Calculated properties

We ran PET-OMat-S (machine-learned potential) on Ti2Mn3PdCd2 (Fmmm) (remark: doubtful: the cell and its end members may not have kept one structure) and found that its E_mix (ref. TiMn2Cd and TiPd2Cd, both P4/mmm) is 15.05 meV/atom.